DFT results

compound; space group; case; lab value; theory; remark; result
scheelite SrWO₄; -; at the r2SCAN geometry; -; HISS; -; theoretical minimum direct band gap 6.86 eV
KTaO₃; Pm-3m; -; -; DFT-r2SCAN; the highest polar mode's; TO phonon frequency at Γ 530 cm-1
corundum-type V₂O₃; -; -; formation enthalpy = -1213 kJ/mol (298 K); BEEF-vdW; -; formation energy from the elements -2.29 eV atom⁻¹
EuZn₂P₂; P-3m1; -; -; HSEsol; -; formation energy from the elements -0.83 eV atom⁻¹